| formula | system | method | remark | log10 of the site-normalized forward reaction rate in s⁻¹ at 400 °C, treating the reaction as irreversible |
|---|---|---|---|---|
| TiN(100) (clean surface) | reaction [C4H10N]* + MoCl5 → Cl* + [C4H10N]MoCl4* at a full inhibitor layer of butylamine (bound by BuNH2 → C4H10N* + ½ H2; 5.6 per nm²), less one molecule per cell,, 1.78 nm² slab cell, gas phase at 10 Pa | transition-state theory on rev-vdW-DF2//r2SCAN+rVV10 | not checked against measurements; from a constrained structure, not a true saddle; no saddle was found; with estimated vibrations | 4.1 |